DFT results

Task: estimate the r2SCAN result for RhNiMo$_2$ (No. 25).
Answer: volume 13.8 Å³/atom